BiAlZn2O6 (space group R3), -3% biaxial strain in the (11-20) plane, other dimensions held by r²SCAN (remark: doubtful: the result may have an error that comes from the set-up or the analysis) → longest distance from Zn to its first shell of neighbours 2.225 Å